optB88-vdW on rev-vdW-DF2 geometries run on uncoated TiN(100) substrate, ordered monolayer of the phosphonic acid C12H11O3P (R-PO(OH)2 → RPO3H* + ½ H2, R = biphenyl-4-yl), coverage 4.48 molecules nm⁻², 2 per surface cell (remark: not checked against measurements) finished: reaction energy per molecule relative to the uncoated surface and gas-phase molecules (negative = favorable) = -4.05 eV
r²SCAN+rVV10 run on ZnEt2 adsorbed on Ge(100)-(2×1), with one Cl on each dimer atom, 0.78 intact molecules per nm² (remark: at best metastable, as a reacted form is lower in r2SCAN+rVV10) finished: nearest nonbonded approach of adsorbate Zn to surface Cl = 3.15 Å
r²SCAN run on monoclinic HfO2 (space group P2_1/c, No. 14), N_O, O site surrounded by 3 Hf atoms averaging 2.08 Å away, m_tot(q = +4) = 1 μB, m_tot(q = +3) = 0 μB, q = +4 not in its ground-state configuration (remark: it has rearranged away from the named sites; one charge is never the lowest (negative U); this method missed its lab check) finished: (4+/3+) CTL above the VBM = 0.43 eV, (4+/3+) CTL below the CBM = 4.15 eV
HSE run on cubic Y2O3 (space group Ia-3, No. 206), V_O-V_O pair, charge -1, spin 1/2, about C2 symmetry, nucleus: O with 4 Y at 2.22 to 2.34 Å, 2.34 Å from the atom with the most spin, mean of 2 alike finished: Np↑ − Np↓ in the atom's PAW sphere = 0.008 electrons
harmonic transition-state theory on rev-vdW-DF2 run on the reaction Zn(C2H5)2* → Zn(C2H5)* + C2H5* on Mo(110) precovered with 10.7 F per nm², 1.12 nm² cell (remark: this method missed its lab check on clean surfaces' barriers; the layer rearranges into a higher form than its reference, and a lower one may exist; an adsorbed state may be short-lived; the layer has a lower arrangement that the search missed; no saddle, as the path falls straight to the products; may be too fast, as any rise to the separated fragments isn't counted) finished: 200 °C forward rate constant, log10(k/s⁻¹) = 10.8, 300 °C forward rate constant, log10(k/s⁻¹) = 11.1, 400 °C forward rate constant, log10(k/s⁻¹) = 11.3
PBEsol (partly with r²SCAN force constants) + T-matrix and Boltzmann transport run on cubic BN, Si_i, charge-neutral (remark: the same calculation in r2SCAN missed its lab check; from a small supercell, whose images affect the defect strongly) finished: threshold defect concentration (10% decrease in lattice thermal conductivity κ_lat, 300 K) = 2e+18 cm⁻³, threshold defect concentration (50% decrease in lattice thermal conductivity κ_lat, 300 K) = 2.6e+19 cm⁻³
PBEsol + Landauer transport run on Ti-decorated Σ9 (221)[1-10] symmetric tilt grain boundary in fcc Rh, on Rh sites, solute coverage 4.62 atoms/nm² (remark: the same calculation in r2SCAN missed its lab check on pure metals' clean boundaries; may not be converged) finished: change in specific resistance relative to the clean grain boundary = 0.229 fΩ m², RA = 0.636 fΩ m², mean electron reflectivity = 58.8 %, areal Landauer conductance = 0.9249 ×10¹⁵ S/m²
optB88-vdW//rev-vdW-DF2 run on step in which adsorbed CH2C(CH2)CH2O and adsorbed O react to give adsorbed CH2C(CH2)CHO and adsorbed OH on Ru(0001) (remark: not checked against measurements) finished: reaction energy E_rxn, non-interacting separate adsorbates = 0.27 eV
r²SCAN+rVV10 run on Ga-Lu co-doped wurtzite AlN with 8.33% Ga and 8.33% Lu on the cation sites, zero external stress, random alloy modelled by one Al40Ga4Lu4N48 SQS finished: longitudinal bulk acoustic wave velocity along the c axis, open circuit = 9.19 km/s
ωB97M-V//ωB97X-D3(BJ) run on gas-phase dissociation ZrCp2Me⁻ → ZrCpMe + Cp⁻ (remark: not checked against measurements; a ground state's spin is unsure) finished: reaction energy for dissociation at 0 K = 3.16 eV
rev-vdW-DF2 on r²SCAN+rVV10 geometries run on non-crystalline Hf2Si2O5N2, reaction Hf-N + H2O → Hf-OH + H-N of one molecule with one Hf-N bond, lowest identified by screening such bonds (remark: the same calculation in r2SCAN+rVV10 missed its lab check on reaction energies; a learned potential made the glass; the search is unsure in glasses with a metal; the attacked bond doesn't fully break) finished: energy of reaction from the separated gas molecule and glass, negative when energetically favored = -1.56 eV
ωB97M-V without VV10//ωB97X-D3(BJ) run on gaseous InEt(hmds), name: (bis(trimethylsilyl)amido)(ethyl)indium finished: dipole moment μ = 1.02 D
r²SCAN+rVV10 run on a free-standing (111) film of 8 cation layers cut from polar orthorhombic (Pca21) Hf0.5Zr0.5O2, polar axis c, Hf and Zr in alternate planes, with 4 H2O taken up on each face per 45 Å² cell (remark: not checked against measurements) finished: average metal–oxygen bond distance for O bonded to 3 cations at the negatively poled surface = 2.11 Å, average partial charge (Bader) of O with cation coordination number 3 at the negative polar surface = -1.32 e, average metal–oxygen bond distance for O bonded to 4 cations at the negatively poled surface = 2.18 Å, average partial charge (Bader) of O with cation coordination number 4 at the negative polar surface = -1.34 e, mean bond distance of OH with 1 neighboring cation at the surface with negative polarization charge = 2.09 Å, mean net charge from Bader analysis of OH with 1 cation neighbour on the polarisation's negative face = -0.67 e
DFT-LDA run on AlN in the wurtzite structure with 2.08% of its cations and 2.08% of its nitrogen atoms removed to form compensating vacancies, Al47N47 cell at zero stress, uniform ferroelectric switching through the h-BN-like structure (remark: not checked against measurements) finished: ferroelectric switching energy barrier = 144.1 meV per formula unit, energy of the polarization-reversed state with respect to the starting state, for a fixed dopant arrangement = -0.1 meV per formula unit
RPBE//r²SCAN+rVV10 run on amorphous SiO2 with 4.1 OH per nm², etch step (*O)2Si(OH)2 + HF(g) → (*O)SiF(OH)2 + *OH (HF breaking the Si-O back bond; once the site has reacted with 1 H2O), at the Si that starts bonded to O at 1.61, O at 1.63, O at 1.63 and O at 1.63 Å, whose 1.63 Å bond breaks, 1.45 nm² cell (remark: not checked against measurements; one patch of a glass that a learned potential made; one site of one small amorphous model; the surface is metastable, as it has a lower form) finished: initial-state adsorption energy Ead (negative for binding) = -0.27 eV, product energy minus the sum of the isolated reactant energies = -0.32 eV, energy change on forming the product from the separated reactants at the most favourable site identified = -0.36 eV
r²SCAN+rVV10 run on BPSG (Si28B6P4O75 model, Si:B:P = 14:3:2), reaction P=O + H2O → P(OH)-OH of one molecule with one P=O bond, at one 1.45 Å bond picked as typical, with the attacked P bonded to O at 1.45, O at 1.57, O at 1.57 and O at 1.58 Å, and the double bond's O to P at 1.45 Å, the 2nd of 2 such (remark: this method missed its lab check on reaction energies; the glass is a bond-switching model) finished: free energy change of the reaction at 25 °C with every gaseous species at 1 bar = 0.56 eV, free energy change of the reaction at 400 °C with every gaseous species at 1 bar = 1.19 eV, free energy change of the reaction at 900 °C with every gaseous species at 1 bar = 1.97 eV
r²SCAN+rVV10 run on bare W(110), reaction [C4H10N]* + MoCl5 → Cl* + [C4H10N]MoCl4* at a full inhibitor layer of butylamine (bound by BuNH2 → C4H10N* + ½ H2; 6.1 per nm²), less one molecule per cell,, 1.48 nm² cell finished: Bader charge on the reacting W atom in the transition state = 0.17 e, Bader charge on the reacting N atom in the transition state = -1.26 e, Bader charge on the reacting Mo atom in the transition state = 1.17 e, Bader charge on the reacting Cl atom in the transition state = -0.64 e
HSE06 on r²SCAN geometries run on SiGe (F-43m) with P on 6.25% of the Si sites (1.5×10²¹ cm⁻³), ordered alloy, periodic array of neutral dopants, at the undoped r2SCAN lattice, no spin-orbit coupling (remark: this method missed its lab check) finished: m*e,opt of the undoped host in the RBA at matched carrier density = 0.380 m_e, unscreened plasmon energy of the undoped host at matched electron density in the rigid-band approximation (RBA) = 2.31 eV
r²SCAN run on amorphous InGaZnO4 of low density (5.24 g/cm³), O atom (bonded to 1 In, 1 Ga and 2 Zn; 3.59 Å from the defect) at interstitial H (charge +1; as a hydroxyl; nearest metals Ga at 2.4 Å, Zn at 2.7 Å, Zn at 2.9 Å, Zn at 2.9 Å and Ga at 3.1 Å) (remark: not checked against measurements; a learned potential made the glass; without the cell's charged background, about 0.2 eV higher per unit of positive charge; with the core hole its sign may differ) finished: initial-state O 1s binding energy relative to the average for oxygen in the defect-free film = 0.19 eV, initial-state chemical shift of the O 1s XPS binding energy from the same atom's defect-free value = 0.05 eV
RPBE-D3//r²SCAN+rVV10 run on InMe3 adsorbed on Si(100)-(2×1), with one F on each dimer atom, coverage 0.85 per nm², reacted: split into InC2H6F (with F from the surface, unbound) and CH3 (on Si), 1 In-C bond opened (remark: not checked against measurements; other products may be lower) finished: reaction energy for chemisorption from the gas, with reaction at the surface (negative = exothermic) = -1.24 eV
r²SCAN+rVV10//rev-vdW-DF2 run on formation of Ir(1,5-COD)* and cyclo[C(CH2)CHCHCHCH]* from Ir(cyclo[C(CH2)CHCHCHCH])(1,5-COD)* on Ir(111), cod: 1,5-cyclooctadiene (remark: the same calculation in rev-vdW-DF2 missed its lab check) finished: forward activation barrier from the adsorbed reactant = 0.50 eV
rev-vdW-DF2 run on cyclo[CH(SiI2)CHCHCHCH] adsorbate on the Si-terminated (110) surface of Mo3Si finished: intramolecular Si–C bond length of the adsorbed species = 1.92 Å, longest C–C bond in the adsorbed species = 1.55 Å
r²SCAN+rVV10 run on antipolar Pbca phase of HfO2 with Al and Nb substituted on 6.25% and 6.25% of the cation sites, respectively, zero external stress, random alloy modelled by one Hf28Al2Nb2O64 SQS (remark: not checked against measurements) finished: energy difference from the polar Pca2_1 phase, E − E(Pca2_1) = 0.6 meV per formula unit
HSE06-D3(BJ)//r²SCAN+rVV10 run on LaCl3(10-10), reaction La* + TMEDA(g) → La(TMEDA)* (TMEDA = tetramethylethylenediamine) at a top La atom (originally bonded to 8 Cl), 1.96 nm² supercell (remark: not checked against measurements; a state may be metastable) finished: energy change on ligand uptake = -1.30 eV